Computed values

Q: What does DFT-r2SCAN give for the Fe4ZrHf3(110) surface in No. 123 (slab thickness = 8.8 Å)?
A: The work function is 4.45 eV.

Task: estimate the DFT-PBEsol result for the CoZr2Ge2(010) surface in No. 12 (slab thickness = 7.9 Å).
Answer: work function 4.30 eV

Task: estimate the r2SCAN+SOC result for the AlZr6O(11-20) surface in No. 148 (slab thickness = 4.2 Å).
Answer: work function 3.52 eV

Q: What does r2SCAN+D3(BJ) give for the GaInTi2(110) surface in No. 123 (slab thickness = 6.1 Å)?
A: The work function is 4.18 eV.